crystal; symmetry; method; electron band mass [m0]
CaAsPN4; Cc; r2SCAN+D4; 0.61